Simulation summary

- ordered CsNaCdTe1.5Se0.5 [C2, #5]: DFT (PBEsol) softest optical mode frequency at q = 0 (negative if unstable) 35.86 cm^-1